DFT results

We ran B3LYP-D4/C-PCM with 12 explicit outer waters on [WO2(C4H4O5)(OH)]- (solvent: water) (octahedral, singlet, ligand bound by 1 alcohol O and 2 carboxyl O, protonated at carboxyl O; ligand, in any protonation state: L-malate) and found that its d_mean(W–O_alc) is 1.954 angstrom, its average distance from tungsten to the coordinated carboxyl oxygen is 2.301 angstrom, its average W=O bond length is 1.754 angstrom, its d_avg(W–OH) is 1.912 angstrom, its number of H-bonds donated to outer-shell waters is 2 and its number of HOH···solute hydrogen bonds from the outer waters is 7.